First-principles data

Crystal	Space group	Functional	Result
Mo₂NbTa₈	C2/m	r2SCAN	optical reflectivity R at 450 nm 49 %; optical reflectivity R at 550 nm 50 %; optical reflectivity R at 633 nm 52 %; optical reflectivity R at 650 nm 52 %
Al₄GaIr	I4₁/amd	r2SCAN	density of states at the Fermi level 0.31 per eV per atom
Cr₂Ni₅Rh	Immm	r2SCAN	magnetisation μ_0M 0.44 T; spin polarization of the density of states at the Fermi level -17 %
MgRh2Cu	C2/m	r2SCAN	real dielectric function ε_1(633 nm) -9.4; ε″(633 nm) 20
NiAuSi2	P-3m1	r2SCAN	mean net atomic charge of Ni from Bader analysis -0.66 e; mean net atomic charge of Au from Bader analysis -0.58 e; mean net atomic charge of Si from Bader analysis 0.62 e
F₆FrNb	P4₂/mcm	r2SCAN + spin-orbit coupling	magnitude of the valence-band spin splitting 0.00 meV; valence-band linear Rashba/Dresselhaus spin-splitting coefficient 0.00 eV Å; energy separation of the spin-split conduction bands 0.00 meV; conduction-band spin-splitting coefficient α 0.00 eV Å
O₆SYb₂	C2/c	r2SCAN	effective mass of electrons 14.00 m_e
Mn₃Pd₁₂Te	P4/mmm	r2SCAN	mean net atomic charge of Mn from Bader analysis 0.97 e; mean net atomic charge of Pd from Bader analysis -0.27 e; mean net atomic charge of Te from Bader analysis 0.36 e
La₅NiSn₂	Pbam	r2SCAN	plasma energy 1.70 eV; root-mean-square Fermi velocity 2.35 ×10⁵ m/s; ρ_0 × λ 42.7 ×10⁻¹⁶ Ω m²; minimum plasma frequency 1.05 eV; ω_p,max 2.49 eV; best-axis ρλ 21.7 ×10⁻¹⁶ Ω m²
ordered Hf₁.₅Zr₀.₅Co	Fmm2	r2SCAN	mean net atomic charge of Hf from Bader analysis 0.89 e; mean net atomic charge of Zr from Bader analysis 1.02 e; mean net atomic charge of Co from Bader analysis -1.84 e
AlMg₂Sc	Pmmm	r2SCAN	abs. cross section per particle volume (small sphere in water, 400–700 nm) 18 μm²/μm³; abs. cross section per particle volume (small sphere in water, 700–1350 nm) 4.9 μm²/μm³
CoCuMg₁₄O₁₆	Pmmm	HSE06	max abs(m) in Co atomic spheres 2.59 Bohr magnetons; max abs(m) in Cu atomic spheres 0.72 Bohr magnetons